First-principles data

1T-TiS2 monolayer, free-standing, with one top-side S point vacancy and one In atom, adatom site after deposition from below / r2SCAN+rVV10 (remark: this method missed its lab check) / z − z_mid, with z_mid the mid-plane of the sheet: -3.40 Å
CH3O* → CH3* + O* step on ruthenium/silicon-terminated CsCl-type RuSi(110) / rev-vdW-DF2 (remark: the program warned about an electronic state) / length of the breaking C-O bond in the transition state: 2.23 Å / rigid-slab imaginary frequency at the first-order saddle point, given as a positive number: 349 cm-1 / net Bader charge on the adsorbate in the activated complex: -1.11 e / zero-point energy correction to the forward activation energy: -0.12 eV
rhodium (Fm-3m), Ru_Rh / r2SCAN + defect scattering theory / specific residual resistivity (dilute limit): 0.478 μΩ cm per at.%
gas-phase DEA reaction e⁻ + NiBr → Ni + Br⁻ / PBE0-D3(BJ)//ωB97X-D3(BJ) (remark: not checked against measurements) / thermochemical threshold at 0 K: 0.05 eV
gas-phase protolysis RuCp2 + CH3OH → Ru(CH3O)Cp + CpH / transition-state theory with Eckart tunneling on r2SCAN-D4//ωB97X-D3(BJ) (remark: the same calculation in ωB97M-V missed its lab check on rates) / log₁₀[k_∞(100 °C)/(cm³ molec⁻¹ s⁻¹)]: -39.3 / log₁₀[k_∞(200 °C)/(cm³ molec⁻¹ s⁻¹)]: -32.4 / log₁₀[k_∞(300 °C)/(cm³ molec⁻¹ s⁻¹)]: -28.4 / log₁₀[k_∞(400 °C)/(cm³ molec⁻¹ s⁻¹)]: -26.0
thermal-mode ALD Mo on Mo(321) (precursor: MoO2Cl2, co-reactant: CH3OH), doses: 10 Pa for 2 s then 100 Pa for 10 s, with 5 s purges / a mean-field microkinetic model on optB88-vdW//rev-vdW-DF2 (worse than guessing on published processes) (remark: this model missed its lab check; every site acts as a step edge in the model; saturation is unsure, as dense layers rebuild the surface; no growth of Mo, with solid MoO2 favoured; that may be false, as this functional puts deposition too far uphill) / net Mo loading per cycle at T = 100 °C: 0.00 atoms/nm² / net Mo loading per cycle at T = 200 °C: 0.00 atoms/nm² / net Mo loading per cycle at T = 300 °C: 0.00 atoms/nm² / net Mo loading per cycle at T = 400 °C: 0.00 atoms/nm²
(000-1) surface of 4H-SiC with H adsorbed on the remaining sites, reaction H(g) + NH2* → NH* + H2(g) (abstraction by a radical) at a surface C atom, one C neighbour carrying H, 0.98 nm² slab cell / rev-vdW-DF2//r2SCAN+rVV10 (remark: not checked against measurements) / binding energy of the reactant to the surface (negative if bound): -0.25 eV / reaction energy from separated reactants to separated products: -0.70 eV / ΔE (separated reactants → adsorbed products, before desorption): -0.78 eV / energy cost of releasing the product molecule from the surface into the gas phase: 0.08 eV
hydrogenated amorphous SiCN with 39 atomic percent hydrogen (simulated as Si36N22C28H54), reaction Si-CH3 + HBr → Si-Br + CH4 of one molecule with one Si-CH3 bond, single site chosen for a low-energy product: bond length 1.87 Å, Si under attack with 2 N and 2 C neighbors, departing C with 3 H and 1 Si neighbors and angles to the bond of 110°, 111° and 113° / r2SCAN on r2SCAN+rVV10 geometries (remark: the same calculation in r2SCAN+rVV10 missed its lab check on reaction energies; the glass is a bond-switching model) / energy of reaction (referenced to the free gas and pristine glass, with the byproduct desorbed to the gas phase, negative when favorable): -1.33 eV
reaction [Ir(NH3)(H2O)5]³⁺ + NH3 ⇌ [Ir(NH3)2(H2O)4]³⁺ + H2O in aqueous solution / DLPNO-CCSD(T)/CBS//B3LYP-D4 plus ωB97M-V/SMD solvation with no outer waters (remark: the same calculation in ωB97M-V/SMD missed its lab check; the method's mean absolute error on like measurements is 9.5 log units) / base-10 logarithm of the binding constant K at 25 °C: 15.8
gas-phase dissociative electron attachment e⁻ + Zn(dmae) → Zn + dmae⁻, dmae: 2-dimethylaminoethoxo / ωB97M-V//ωB97X-D3(BJ) (remark: not checked against measurements) / thermochemical threshold at 0 K: -0.12 eV
a-InGaZnO (In:Ga:Zn = 2:3:1), O atom (bonded to 2 In, 1 Ga and 1 Zn; 2.92 Å from the defect) at interstitial H (charge -1; as a hydroxyl; nearest metals Zn at 2.4 Å, In at 2.5 Å, In at 2.5 Å, In at 2.6 Å and In at 2.9 Å) / r2SCAN meta-GGA (remark: such values missed their lab check; a learned potential made the glass; metals trap two of the electrons, and in HSE06 such forms are almost never as stable as charge +1; includes a lasting rearrangement of the glass) / ¹⁷O QCC (C_Q): 1.84 MHz / EFG asymmetry parameter η: 0.72
beta-silicon nitride (P63/m), Si_N–V_N, charge -3, spin 1/2, on the N site with 3 Si at a mean 1.74 Å and the N site with 3 Si at a mean 1.74 Å, about C1 symmetry, nucleus: Si with 3 N at 1.85 to 1.90 Å and 1 Si at 2.34 Å, with the most spin / PBEsol on HSE06 geometries (remark: the isotropic part lacks core polarization) / A_iso(²⁹Si): -302 MHz / ²⁹Si anisotropic hyperfine parameter b (with A∥ = a + 2b): -14.7 MHz
model 2 of the SiO2/Si(001) interface, Si dangling bond (backed by three Si, a model of the Pb1 centre) near the interface, 1.1 Å into the Si from interface 2, total charge +1, reaction: Si-H + H on an anion → bare Si + H2 / r2SCAN meta-GGA (remark: one path at one site in one model; the H2 is bound to the site; the same calculation in HSE06 missed its lab check) / barrier for the forward reaction: 0.55 eV / reverse reaction barrier: 0.34 eV / reaction energy: 0.21 eV
the third transition state in the aqueous oxidation of the Ge-Si bond of Ge(OSiH3)(SiH3)2-SiH3 (a cluster model of SiGe under its native oxide) by H2O2, 3 further explicit waters, etchant at 1 mol/L, multistep oxidation; at this point: Ge-O forms, O-O breaks and 2 H transfers / ωB97M-V/SMD//B3LYP-D4 / Ge(central)–Si(leaving) Wiberg index: 0.22 / intrinsic atomic orbital (IAO) charge on the Ge center: 0.02 e / IAO-derived partial atomic charge on the Si being displaced: 0.91 e / Wiberg bond order (WBO) of the forming germanium–oxygen bond: 0.06
non-crystalline Ga-Zn oxide of metal composition Ga:Zn = 1:1, O atom (neighbours Ga at 1.84 Å (which has 3 O), Ga at 1.93 Å (5 O), Ga at 1.97 Å (4 O); 1.97 Å from the defect) at an O vacancy holding one H (charge 0; as H on metal; the missing O was bonded to 3 Ga; nearest metals Ga at 1.8 Å, Ga at 1.9 Å, Ga at 2.3 Å, Zn at 3.1 Å and Zn at 3.2 Å) / LAK on r2SCAN geometries (remark: a learned potential made the glass; this form is never the stable one in HSE06) / spin-up minus spin-down s-electron count in the atomic PAW sphere: 0.011 electrons / spin-up minus spin-down p occupancy of the atom's PAW sphere: 0.133 electrons
HZO (Pc), C_O, polar orthorhombic phase, Hf and Zr in alternate (001) planes, charge +3, spin 1/2, on the O site with 2 Hf and 2 Zr at a mean 2.19 Å, about C1 symmetry, nucleus: O with 2 Zr at 2.12 to 2.30 Å and 2 Hf at 2.12 to 2.33 Å, 2.76 Å from the atom with the most spin / r2SCAN on HSE06 geometries (remark: in a test radical the isotropic part was over 25% off the all-electron value) / isotropic ¹⁷O HFCC: -15.1 MHz / anisotropic ¹⁷O hyperfine coupling constant b (A∥ = a + 2b): -4.90 MHz
isolated system of one neutral cesium atom and one neutral iridium atom, different orbitals for different spins, lowest state found / scalar-relativistic r2SCAN / twice the total spin projection (2S_z) at 0.9 Å: 2 / twice the total spin projection (2S_z) at 1 Å: 0.00 / twice the total spin projection (2S_z) at 1.1 Å: 0.00 / twice the total spin projection (2S_z) at 1.2 Å: 0.00 / twice the total spin projection (2S_z) at 1.3 Å: 0.00 / twice the total spin projection (2S_z) at 1.4 Å: 0.00
P4mm BaTiO3(001) slab between two RuO2-terminated SrRuO3(001) electrodes held at the same potential, 17 cation planes thick, ending in BaO, cubic perovskite SrRuO3 strained to fit the film, abrupt single-domain model, with Sr in place of all the outermost cations at its top interface, at the top electrode / TASK on r2SCAN+rVV10 geometries (remark: the same calculation in r2SCAN+rVV10 missed its lab check; sensitive to spin; includes any change in the interface's bonding) / electron barrier change ΔΦ_n upon polarization switching (away from the electrode minus toward it): 0.89 eV
acid dissociation [Hf(HPO4)(OH)2(H2O)3] ⇌ [Hf(HPO4)(OH)3(H2O)2]⁻ + H⁺ in water, ligand, in any protonation state: phosphate / ωB97M-V/SMD//B3LYP-D4 with 12 explicit outer waters plus a DLPNO-CCSD(T) correction found without them (remark: the same calculation in ωB97M-V/SMD missed its lab check; the method's mean absolute error on like measurements is 1.9 log units) / pK_a at 25 °C: 4.7
polar orthorhombic (Pca21) HfO2 with La on 6.25% of the cation sites and compensating vacancies on 1.56% of the O sites, (001) film at -2% biaxial strain, one quasi-random Hf30La2O63 cell / r2SCAN+rVV10 (remark: not checked against measurements) / one third of the trace of the static dielectric tensor at fixed strain: 20.9 / static dielectric constant normal to the film at fixed strain: 23.2 / average ion-clamped dielectric constant ε_∞: 4.73 / ε_aa(0) at fixed strain, a being the long axis: 18.4 / static dielectric constant along b at fixed strain: 21.2 / clamped static relative permittivity along the polar axis c: 23.2
a-InGaZnO (In:Ga:Zn = 1:1:4), Zn atom (neighbours O at 1.91, 2.02 and 2.03 Å; H at 1.67 Å; nearest metal Zn at 2.86 Å; 1.67 Å from the defect) at an O vacancy holding two H (charge 0; as two H on metals; the missing O was bonded to 1 Ga and 2 Zn; nearest metals Zn at 1.8 Å, Zn at 1.9 Å, Ga at 2.4 Å, Zn at 3.3 Å and Ga at 3.3 Å) / r2SCAN meta-GGA (remark: such values missed their lab check; a learned potential made the glass) / C_Q(⁶⁷Zn): 17.1 MHz / EFG asymmetry parameter η: 0.04
polar orthorhombic HfO2 with Ce substituting for 12.5% of the cations, single-domain (111) epitaxial film at -2% in-plane biaxial strain, single Hf28Ce4O64 SQS, 1 ∥ long axis, 3 ∥ polarization defined relative to the fluorite phase / DFT (PBEsol) (remark: not checked against measurements) / piezoelectric stress constant e33: -1.77 C/m2 / piezoelectric stress constant e31: -1.07 C/m2 / piezoelectric stress constant e32: -1.36 C/m2 / piezoelectric stress constant e15: -0.05 C/m2 / piezoelectric stress constant e24: 0.78 C/m2
amorphous Ga2O3, O atom (neighbours Ga at 1.88 Å (which has 4 O), Ga at 1.88 Å (4 O), Ga at 1.97 Å (4 O); 2.52 Å from the defect) at an O vacancy holding one H (charge +1; as H on metal; the missing O was bonded to 3 Ga; nearest metals Ga at 1.7 Å, Ga at 1.9 Å, Ga at 2.5 Å, Ga at 3.1 Å and Ga at 3.5 Å) / HSE06 ΔSCF on r2SCAN geometries (remark: not checked against measurements; a learned potential made the glass; without the cell's charged background, about 0.2 eV higher per unit of positive charge) / E_B(O 1s) − ⟨E_B(O 1s, defect-free film)⟩: 0.25 eV
[Cu(OH)2(H2O)3] in aqueous solution, square pyramidal, doublet / ωB97M-V/SMD//B3LYP-D4 with no outer waters / highest occupied orbital eigenvalue ε_H: -9.711 eV / LUMO energy (may be a diffuse state): 0.035 eV / Gibbs energy of solvation in a continuum solvent: -161.6 kJ mol⁻¹ / total dipole μ_tot: 4.19 D